{"compound": "orthorhombic C6H6N4Ni", "space_group": "Pbcn", "method": "HSE06", "calculated smallest direct band-gap energy E_g,dir [eV]": 4.37, "bandgap calculated with spin–orbit coupling (SOC) [eV]": 4.25}
{"compound": "tetragonal RaCuFeCmO5", "space_group": "P4mm", "method": "HSE06", "calculated smallest direct band-gap energy E_g,dir [eV]": 2.84}
{"compound": "NaFeF4", "space_group": "P21/c", "method": "HSE06", "calculated smallest direct band-gap energy E_g,dir [eV]": 5.16}
{"compound": "monoclinic strontium orthotellurate", "space_group": "P21/c", "method": "HSE06", "calculated smallest direct band-gap energy E_g,dir [eV]": 5.33, "bandgap calculated with spin–orbit coupling (SOC) [eV]": 5.15, "calculated smallest direct gap including spin–orbit coupling (SOC) [eV]": 5.34}
{"compound": "rhombohedral MnGeS3O12", "space_group": "R3c", "method": "HSE06", "calculated smallest direct band-gap energy E_g,dir [eV]": 3.70}
{"compound": "tetragonal MnNa2Ge2Se6", "space_group": "I4/mcm", "method": "HSE06", "calculated smallest direct band-gap energy E_g,dir [eV]": 2.39}
{"compound": "tetragonal cesium calcium bromide", "space_group": "I4/mcm", "method": "r2SCAN+rVV10", "calculated smallest direct band-gap energy E_g,dir [eV]": 5.30}
{"compound": "trigonal SrGeWO6", "space_group": "P312", "method": "HSE06", "calculated smallest direct band-gap energy E_g,dir [eV]": 4.15, "bandgap calculated with spin–orbit coupling (SOC) [eV]": 4.02, "calculated smallest direct gap including spin–orbit coupling (SOC) [eV]": 4.10}